We ran PET-OMat-S (machine-learned potential) on HfRu2Si2 (I4/mmm) and found that its elastic stiffness coefficient c44 is 62.96 GPa, its Poisson's ratio νH in the Hill approximation is 0.331, its polycrystalline P-wave velocity is 5.577 km/s, its isotropic aggregate VS is 2.805 km/s and its Debye temperature from elastic constants is 375.3 K.
When AgSbSn2 (P4/mmm) is calculated with PET-OMat-S (machine-learned potential), the elastic stiffness coefficient c44 is 4.88 GPa, the Poisson's ratio νH in the Hill approximation is 0.434, the polycrystalline P-wave velocity is 2.776 km/s, the isotropic aggregate VS is 0.946 km/s and the Debye temperature from elastic constants is 109.5 K.